Pd adatom on a free-standing 1H-MoS$_2$ monolayer containing a single top-layer S vacancy, at the site where it settles coming from above by r²SCAN+rVV10 -> net Bader charge of Pd -0.16 e, Hirshfeld magnetic moment of Pd 0.00 μ_B, net spin moment 0 μ_B, shortest Pd-Mo distance 2.65 Å
Pd adatom on a free-standing InSe monolayer containing a single top-layer Se vacancy, adsorption site on approach from below by r²SCAN+rVV10 -> net Bader charge of Pd -0.20 e, Hirshfeld magnetic moment of Pd 0.00 μ_B, net spin moment 0 μ_B, shortest Pd-Se distance 2.52 Å, shortest Pd-In distance 2.61 Å
palladium interstitial in amorphous Ru$_{50}$Ta$_{50}$, inserted into the largest voids, then relaxed, average over sites by r²SCAN (remark: a learned potential made the glass) -> q$_{Bader}$(Pd) at the energy minimum -0.87 e, atomic volume of Pd at its relaxed site from Bader analysis 16.9 Å3, local magnetic moment of Pd in the relaxed position 0.0 μ_B, equilibrium distance between Pd and the closest atom 2.52 Å
hexagonal Ru (P6$_3$/mmc), palladium on a ruthenium site at an I2-type (0001) stacking fault by r²SCAN -> palladium Bader net charge at the nearest site to the fault plane -0.28 e, nearest-neighbor distance of Pd on the site nearest the fault plane 2.687 Å, QTAIM charge of Pd at a site remote from the fault -0.28 e, shortest bond length of Pd in the bulk-like region away from the fault 2.673 Å, relaxation volume at a bulk-like site far from the fault plane 1.2 Å3
orthorhombic NiSi (Pnma), substitutional palladium impurity at the nickel site by r²SCAN -> Pd Bader charge -0.93 e, Pd magnetic moment 0.0 μ_B, trace of the relaxation volume tensor 6.2 Å3, minimum Pd-Si distance 2.35 Å, minimum Pd-Ni distance 2.66 Å
cubic Ag (Fm$\bar{3}$m), substitutional palladium, 108-atom host supercell by r²SCAN -> Pd Bader charge -0.24 e, minimum Pd-Ag distance 2.88 Å, off-centre shift of palladium relative to its lattice site 0.00 Å, coordination number of Pd 12, trace of the relaxation volume tensor -3.5 Å3, isotropic part of the elastic dipole tensor -2.2 eV
cubic Al$_3$Sc (Pm$\bar{3}$m), Pd substituting for Al at the (111) superlattice intrinsic stacking fault (SISF), R = 1/3[$\bar{1}$$\bar{1}$2] by r²SCAN -> palladium Bader net charge at the nearest site to the fault plane -1.93 e, nearest-neighbor distance of Pd on the site nearest the fault plane 2.699 Å, QTAIM charge of Pd at a site remote from the fault -1.86 e, shortest bond length of Pd in the bulk-like region away from the fault 2.8 Å, relaxation volume at a bulk-like site far from the fault plane -1.5 Å3